Crystal  Space group  System  Theory  Remark  Isotropic ²⁹Si hyperfine coupling a [MHz]  Axial ²⁹Si hyperfine coupling b (A∥ = a + 2b) [MHz]
Si  -  O$_{\mathrm{i}}$–Al$_{\mathrm{Si}}$, charge 0, spin 1/2, about Cs symmetry, nucleus: Si with 3 Si at 2.32 to 2.35 Å and 1 Al at 2.39 Å, 4.17 Å from the atom with the most spin, mean of 2 alike  r2SCAN on HSE06 geometries  this charge is never the stable one; probably depends on the cell's size; sensitive to the k-mesh; the isotropic part lacks core polarization  -7.63  -3.81
4H-SiC  P63mc  W on Si's site, 4H polytype, charge +1, spin 1/2, on the quasi-cubic site of Si, about Cs symmetry, nucleus: Si with 4 C at 1.88 to 1.89 Å, 3.18 Å from the atom with the most spin  PBEsol on HSE06 geometries  the isotropic part lacks core polarization  -65.4  -4.12
β-Si$_{3}$N$_{4}$  P6$_{3}$/m  As$_{\mathrm{N}}$, charge -3, spin 1/2, on the N site with 3 Si at a mean 1.74 Å, about C1 symmetry, nucleus: Si with 4 N at 1.71 to 1.75 Å, 5.29 Å from the atom with the most spin  PBEsol on HSE06 geometries  this charge is never the stable one; the isotropic part lacks core polarization  -18.2  -0.54
quartz (SiO$_{2}$)  P3$_{2}$21  Fe$_{\mathrm{Si}}$, charge -1, spin 5/2, about C2 symmetry, nucleus: Si with 4 O at 1.58 to 1.63 Å, 3.15 Å from the atom with the most spin, mean of 2 alike  PBEsol on HSE06 geometries  the isotropic part lacks core polarization  -8.04  -0.75